{"formula": "Se for Si in plane 2 (site 2, with 1 Ti and 4 Si as neighbours) at a contact of amorphous Ti0.50Si0.50 on Si, sample 3", "xc": "r2SCAN", "V_doped − V_undoped [Å^3]": 14.2, "residual energy (dopant removed) [eV]": 0.020, "absolute residual ΔV after dopant removal [Å^3]": 0.71}
{"formula": "tin incorporated interstitially in an amorphous Ti0.50Si0.50 film contacting Si (site 2 of sample 4, with 1 titanium and 6 silicon neighbors)", "xc": "r2SCAN", "V_doped − V_undoped [Å^3]": 25.9, "residual energy (dopant removed) [eV]": 0.00045, "absolute residual ΔV after dopant removal [Å^3]": 0.034}
{"formula": "sample 6 of the Si/amorphous Ti0.50Si0.50 junction with Si replaced by S at site 5 of the film (neighbour shell of 6 Ti and 2 Si)", "xc": "r2SCAN", "V_doped − V_undoped [Å^3]": 0.648, "residual energy (dopant removed) [eV]": 0.0010, "absolute residual ΔV after dopant removal [Å^3]": 0.15}